Computed values

formula; space group; functional; result
Ce3TiSb5; P63/mcm; r²SCAN+rVV10; "Ce 5d partial density of states at the Fermi level per eV per Ce atom 0.22; Ce 4f partial density of states at the Fermi level per eV per Ce atom 0.72; Ti 3d partial density of states at the Fermi level per eV per Ti atom 0.75; Sb 5s partial density of states at the Fermi level per eV per Sb atom 0.009; Sb 5p partial density of states at the Fermi level per eV per Sb atom 0.28"
Zr3Rh4P4; Immm; r²SCAN; "average Bader volume per Zr atom 13.2 Å³; average Bader volume per Rh atom 15.7 Å³; average Bader volume per P atom 16.1 Å³"